r2SCAN+rVV10 gives the etch step (*Si)SiF3 → *SiF + SiF2(g) (SiF2 leaving; once the site has reacted with 2 F2) on Si(110), with one F on each top Si atom (1.25 nm² cell) (remark: this method missed its lab check on barriers; may include the relief of strain in an etched pit) a reverse barrier from the adsorbed products of 0.53 eV.
rev-vdW-DF2//r2SCAN+rVV10 gives the reaction O-SiH(NMe2)2* → O-SiH(NMeCH2)* + HNMe2 (hydrogen transfer between ligands; following O-H* + SiH(NMe2)3 → O-SiH(NMe2)2* + HNMe2; the grafted Si is bonded to one O of the surface) on amorphous SiO2 with 4.1 OH/nm² (1.45 nm² surface cell) (remark: not checked against measurements; one patch of a glass that a learned potential made; other bonds change too) a reverse barrier from the adsorbed products of 1.03 eV and an energetic span of the reaction path, desorption included (largest rise from any state to a later one) of 2.77 eV.
DFT-HSE06 gives DB_Si (Ge2O back-bond configuration) near the Si0.75Ge0.25(001)/SiO2/HfO2 interface (Si0.75Ge0.25 at the in-plane lattice constant of Si) (0.4 Å into the Si0.75Ge0.25 from interface 4, the lower (001) face of Si0.75Ge0.25 against SiO2, total charge 0, reaction: Si-H + H′2 → Si-H′ + HH′) (remark: one path at one site in one model; this method missed its lab check) an ETS − EFS of 2.34 eV.
HSE06-D3(BJ)//r2SCAN+rVV10 with a ωB97M-V cluster correction predicts that the etch step (*N)2(*NH)Ge(NH2) + HF(g) → (*N)2(*NH)GeF + NH3(g) (HF replacing NH2; Ge in place of the reacting Si atom) on β-Si3N4(0001) (NH2: 6.0 nm⁻², NH: 6.0 nm⁻²) (1.50 nm² surface cell) (remark: r2SCAN+rVV10 missed its lab check on barriers; a higher saddle may lie on the way; the saddle covers only a later part of the step; the saddle covers only part of the step) has a reverse barrier from the adsorbed products of 1.18 eV.
r2SCAN+rVV10 predicts that a regular Zn-O bond near the interface of amorphous SiO2 on amorphous InGaZnO4 (model 2) (0.1 Å into the amorphous SiO2 from interface 1, total charge 0, reaction: Zn-O + H2O → Zn-OH + H-O) (remark: one path at one site in one model; not checked against measurements) has an ETS − EFS of 0.67 eV.
HSE06-D3(BJ)//r2SCAN+rVV10 with a ωB97M-V cluster correction gives the reaction Ge2H6(g) → GeH3* + GeH3* (dissociative adsorption) at the two atoms of one dimer (bare Ge and bare Ge) on otherwise H-covered Ge(001)-2×1 (2.56 nm² cell) (remark: r2SCAN+rVV10 missed its lab check on barriers; other bonds change too; the product isn't quite the equation's) an energy barrier of the reverse step of 1.25 eV.
HISS predicts that a missing oxygen atom near the interface of o-Hf0.5Zr0.5O2(100) on a-SiO2 (1.8 Å into the amorphous SiO2 from interface 1, total charge 0, reaction: Si-Si + a free H atom → Si• + H-Si, or a bridge of H) (remark: one path at one site in one model; an end point may not be fully relaxed; may include a change elsewhere in the stack; the path dips below its end; not checked against measurements) has an ETS − EFS of 0.51 eV and an energy difference between final and initial states, E_f − Ei of -0.45 eV.
HSE06-D3(BJ)//r2SCAN+rVV10 with a CCSD(T) cluster correction gives the etch step (*Si)Si(OH)3 + H2O(g) → *SiH + Si(OH)4(g) (H2O breaking the last Si-Si back bond; once the site has reacted with 2 H2O) on Si0.5Ge0.5(100)-(2×1):H (one H per dimer atom) (at the Si initially coordinated to three O (1.63, 1.64, 1.65 Å) and one Si (2.36 Å), cleavage of its 2.36 Å bond, 1.22 nm² surface cell) (remark: r2SCAN+rVV10 missed its lab check on barriers; may include the relief of strain in an etched pit; one random arrangement of the alloy) a reverse barrier from the adsorbed products of 2.77 eV.